First-principles data

When Au_Ga in cubic gallium(III) arsenide (charge +1, spin 3/2, about C3v symmetry, nucleus: As with 3 Ga at 2.45 to 2.46 Å and 1 Au at 2.52 Å, 2.52 Å from the atom with the most spin, mean of 3 alike) is calculated with DD-PBE0 on HSE06 geometries (remark: the ground state is unsure), the net unpaired spin inside the atomic Voronoi polyhedron is 0.246 electrons.
When the (Ge_Si–Cᵢ) defect complex in diamond cubic silicon (net magnetization 1 μB (q = +1), 0 μB (q = 0)) is calculated with hybrid DFT (HSE06) (remark: such energies were too low in their lab check), the vertical optical emission energy, conduction band to defect, charge +1 before capture is 0.71 eV, the optical ionization energy (vertical) for electron detrapping from charge 0 is 0.92 eV, the photon energy of vertical emission on hole capture at charge 0, if radiative is 0.22 eV and the vertical valence-band-to-defect transition energy, initial charge +1 is 0.43 eV.
We ran r²SCAN-D4//ωB97X-D3(BJ) on the gas-phase dissociation La(OH)(OiPr)2 → La(OH)(OiPr) + OiPr (remark: not checked against measurements) and found that its bond dissociation energy D_0 is 4.48 eV.
When the O atom (of those within 4 Å) whose 1s level changes most at an O vacancy (charge +2) in amorphous InGaZnO4 (cooled at 3 K/ps) is calculated with r²SCAN ΔSCF (remark: not checked against measurements; a learned potential made the glass; without the cell's charged background, about 0.2 eV higher per unit of positive charge; some sites aren't minima in HSE06; some sites include a lasting rearrangement of the glass), the ΔEB(O 1s) relative to the O average in the defect-free film (mean of 38 sites) is 0.32 eV, the Eb(O 1s, lowest of 38 sites) − Eb(O 1s, defect-free film mean) is -0.42 eV, the O 1s binding energy minus its mean over O atoms in the defect-free film, highest of 38 sites is 1.22 eV, the mean core-level binding-energy shift ΔEB of O 1s (4 sites bonded to 2 In and 2 Ga, zero at the O average of the defect-free film) is 0.35 eV, the O 1s ⟨ΔEb⟩ over the 5 sites with bonds to 2 In, 1 Ga and 1 Zn (zero at the mean O binding energy of the film without defects) is 0.33 eV and the O 1s ⟨ΔEb⟩ over the 3 sites with bonds to 3 In (zero at the mean O binding energy of the film without defects) is -0.05 eV.